Calculated properties

NbS2, two-dimensional crystal, 180°-twisted bilayer, S-on-S stacking | LDA | DOS near EF (about ±0.2 eV): 0.844 states/eV per atom